formula, case, theory, remark, energy of the crystal that it was cut from relative to the bulk monoclinic (P21/c) phase [meV per cation]
"free-standing Hf0.5Zr0.5O2 slab (parent phase: polar orthorhombic Pca21, orientation: (001), cation layers: 3)", "polar axis: c, ordering: alternate Hf/Zr planes, supercell: 1×2, O²⁻ transferred from negative to positive face: 1 per 53 Å²", r2SCAN on r2SCAN+rVV10 geometries, not checked against measurements, 55.3
a free-standing (101) film of 8 cation layers cut from polar orthorhombic (Pca21) HfO2, "polar axis c, with 3 HCl taken up on each face per 36 Å² cell", r2SCAN on r2SCAN+rVV10 geometries, not checked against measurements, 61.7
"free-standing ZrO2 slab (parent phase: polar orthorhombic Pca21, orientation: (011), cation layers: 12)", "without surface passivation, polar axis along [001]", one-shot HSE06 on r2SCAN+rVV10 orbitals and geometries, not checked against measurements, 62.4